| formula | space group | system | theory | remark | result |
|---|---|---|---|---|---|
| (101) surface of α-cristobalite SiO2 with 4.9 Q³ silanols/nm² | - | band of the O-H stretch of OH bonded to Ga and Hf (one mode per cell) at the reacting site after the step Hf-O-H* + GaMe3 → Hf-O-GaMe2* + CH4 (earlier: HfCl4 binds at O-H and loses Cl as HCl, then H2O replaces the grafted group's Cl with OH, releasing HCl (three times)), 1.6 nm² per periodic cell | PBEsol | not checked against measurements; the product may have lower forms; rough, from few k-points | absolute IR intensity A per cell (E ∥ surface, both directions summed) 51 km/mol |
| F_O in a-Ga2O3 | - | O site, first coordination shell in the undefected structure: 3 Ga at 1.81, 1.89, 1.90 Å | r2SCAN | a learned potential made the glass; not checked against measurements; one site in one model | Fermi level, counted upwards from the conduction band minimum, at which the ion takes two electrons and parts into a neutral O vacancy and a distant ion (charge +1) 0.10 eV |
| a-InGaO (In:Ga = 1:2) | - | O atom (bonded to 2 In and 2 Ga; 3.68 Å from the defect) at interstitial H (charge -1; as a hydroxyl; nearest metals Ga at 2.4 Å, Ga at 2.5 Å, Ga at 2.7 Å, Ga at 2.8 Å and In at 3.2 Å) | r2SCAN | such values missed their lab check; a learned potential made the glass; it may ionize in a larger cell; metals trap two of the electrons, and in HSE06 such forms are almost never as stable as charge +1; the sign means little, as η is near 1 | C_Q(¹⁷O) 3.67 MHz; EFG tensor asymmetry 0.94 |
| O2 adsorbed on bare 4H-SiC(11-20) | - | associative (non-dissociative) adsorption at 0.93 nm⁻² | RPBE-D3//r²SCAN+rVV10 | the same calculation in r2SCAN+rVV10 missed its lab check | binding energy to the surface (negative if bound) -2.39 eV |
| Mo2C | Pbcn | Bi migration by the vacancy mechanism, on Mo's site, paired with a vacancy of Mo, axes a < c < b | optB86b-vdW on r²SCAN geometries | the same calculation in r2SCAN missed its lab check | activation energy of diffusion at a fixed vacancy concentration 1.99 eV |
| Rh(C2H4)2(C5H7O2) on H-precovered Rh(111) (10.2 H per nm²) | - | 1.57 nm² cell, acac: acetylacetonate | rev-vdW-DF2 | - | shortest bond from adsorbate Rh to surface Rh 3.07 Å; shortest interfacial C–Rh bond, adsorbate C to surface Rh 2.17 Å; shortest interfacial O–Rh bond, adsorbate O to surface Rh 2.09 Å; longest Rh-C bond length in the adsorbate 2.15 Å; largest C-C bond length inside the adsorbate 1.52 Å; longest Rh-O bond length in the adsorbate 2.10 Å |
| the reaction HCHO* → HCO* + H* on Ir(111) precovered with 1.9 (Cp) per nm² | - | 1.61 nm² cell | harmonic transition-state theory on optB88-vdW//rev-vdW-DF2 | the same calculation in rev-vdW-DF2 missed its lab check on clean surfaces' barriers; the layer has a lower arrangement that the search missed; any barrier to entering the layer is left out; the saddle is mainly another motion than the bond's breaking | log10 γ (reaction probability per gas-phase collision with the surface, no blocking by the layer, 300 °C) 0.0 |
| initially bare α-Al2O3(1-102), after adsorbing 1.6 HF per nm² | - | 1.22 nm² cell | r²SCAN+rVV10 | - | initial mean Bader charge of surface O later bonded to 1 added H -1.70 e; avg. Bader partial charge, surface O carrying 1 added H, after modification -1.54 e; mean interatomic distance, prior to modification, along the O–Al back bonds that stay intact, for surface O binding 1 added H 1.845 Å; mean O–Al back-bond length after modification, intact back bonds of surface O bonded to 1 added H 1.994 Å |
| atomic Al adsorbed on Ru(0001) precovered with 13.2 Al per nm² | - | 1.59 nm² cell | rev-vdW-DF2 | the surface itself rearranges; the search may have missed a lower arrangement of the layer | shortest interfacial Al–Ru bond, adsorbate Al to surface Ru 2.53 Å; shortest bond from adsorbate Al to surface Al 2.70 Å |
| amorphous In-Ga-Zn-O (In:Ga:Zn = 3:1:2) | - | In atom (with a share of the trapped electrons; neighbours O at 2.12, 2.14, 2.30 and 2.37 Å; nearest metal In at 2.87 Å; 1.69 Å from the defect) at an O vacancy with one H 4.0 Å away (charge -1; as H on metal; the missing O was bonded to 2 In and 2 Zn; the metals nearest to the vacant site are In at 1.3 Å, In at 1.7 Å, In at 2.8 Å, Zn at 3.8 Å and Ga at 3.8 Å) | LAK ΔSCF on r²SCAN geometries | not checked against measurements; a learned potential made the glass; metals trap two of the electrons, and in HSE06 such forms are almost never as stable as charge +1; without the cell's charged background, about 0.2 eV higher per unit of positive charge | In 3d core-level shift (CLS) from the mean In binding energy in the pristine film -0.36 eV |
| amorphous In-Ga-Zn-O (In:Ga:Zn = 1:1:2) | - | O atom (bonded to 2 In and 1 Zn; to 3 In without the defect; 2.96 Å from the defect) at interstitial H (charge -1; as H on metal; nearest metals Zn at 1.6 Å, Ga at 1.8 Å, Zn at 2.9 Å, Ga at 3.0 Å and Ga at 3.3 Å) | HSE06 on r²SCAN geometries | such values missed their lab check; a learned potential made the glass; usually not the lowest form at this charge; includes a lasting rearrangement of the glass | C_Q(¹⁷O) 5.39 MHz |
| an O vacancy with added S near the interface of amorphous Al2O3 on amorphous In3GaZn2O8 | - | 0.4 Å into the amorphous In3GaZn2O8 from interface 1 | HSE06 | one site in one model; a lower structure may be missing; the passivant doesn't stay bonded at the defect; includes a wider rearrangement of the stack; an unsure charge correction; its depth differs with its charge; not checked against measurements | passivation ΔE (exothermic negative) for atom exchange with orthorhombic S8, Fermi level at mid-gap in amorphous In3GaZn2O8 -2.71 eV; H2S passivation energy with H2 as by-product, negative when exothermic, Fermi level mid-gap in amorphous In3GaZn2O8 -2.29 eV |
| wurtzite gallium(III) nitride | P6_3mc, No. 186 | substitutional platinum on the gallium site (Pt_Ga), charge -1, spin 1, about C3v symmetry, nucleus: Ga with 4 N at 1.90 to 1.96 Å, 3.03 Å from the atom with the most spin, mean of 3 alike | HSE06 | the isotropic part lacks core polarization | gallium-69 hyperfine parameter along the principal axis of weakest coupling 17.3 MHz; ⁶⁹Ga A-tensor eigenvalue of intermediate magnitude 17.9 MHz; principal value of A(⁶⁹Ga) with the greatest magnitude 23.1 MHz |
| reaction [Sc(C2O4)(H2O)5]⁺(aq) ⇌ [Sc(C2O4)(OH)(H2O)4](aq) + H⁺(aq) | - | ligand, in any protonation state: oxalate | ωB97M-V/SMD//B3LYP-D4 with 12 explicit outer waters plus a DLPNO-CCSD(T) correction found without them | the same calculation in ωB97M-V/SMD missed its lab check; the method's mean absolute error on like measurements is 1.9 log units | −log₁₀ Ka (T = 25 °C) 8.0 |
| monoclinic HfO2 | P21/c | C on O's site next to Y on Hf's site, charge 0, spin 1/2, on the O site with 3 Hf at a mean 2.08 Å, about C1 symmetry, nucleus: Y with 6 O at 2.16 to 2.35 Å and 1 C at 2.83 Å, part of the defect, 2.83 Å from the atom with the most spin | HSE06 | the isotropic part lacks core polarization | smallest-magnitude principal value of the ⁸⁹Y hyperfine tensor 1.55 MHz; intermediate-magnitude principal component of A(⁸⁹Y) 1.96 MHz; largest-magnitude principal value of the ⁸⁹Y hyperfine tensor 2.35 MHz |
| a single Al adatom on Au(100) | - | - | transition-state theory on r²SCAN+rVV10 | this method missed its lab check on barriers | single-path hopping rate in the most favourable direction at 25 °C 0.013 s⁻¹; single-path hopping rate in the most favourable direction at 100 °C 12 s⁻¹; single-path hopping rate in the most favourable direction at 250 °C 28000 s⁻¹; single-path hopping rate in the most favourable direction at 400 °C 2.1e+06 s⁻¹ |